First-principles data

## Ca₂IrInN (P4/mmm, tetragonal), O substituting for N (O_{N}), on 1 of 6 sublattice sites
MS-B86bl results
remark: doubtful: it includes the strain energy of another functional's geometry
substitution energy: -1.70 eV